First-principles data

* elementary step Mo(CH$_2$CHCH$_2$)$_4$* → Mo(CH$_2$CHCH$_2$)$_3$(CH$_2$CHCH)* + H* on O-covered Mo(110) with 11.4 preadsorbed O atoms per nm², supercell area of 1.75 nm²: RPBE//rev-vdW-DF2 (remark: the layer has a lower arrangement that the search missed; the layer rearranges into a higher form than its reference, and a lower one may exist; a lower path may have been missed) apparent activation barrier, referenced to the gas-phase reactant 2.49 eV